According to DFT (r2SCAN), ReBiO4 [Cmcm, no. 63] has a formation energy per atom of -1.58 eV per atom.
At the DFT (r2SCAN) level, Mo2NbB4 [Immm, no. 71] shows a formation energy per atom of -0.62 eV per atom.
According to DFT (r2SCAN), In3O3N [Ima2, no. 46] has a formation energy per atom of -1.29 eV per atom.
According to DFT (r2SCAN), LaVOTe2 [C2/m] has a formation energy per atom of -1.88 eV per atom.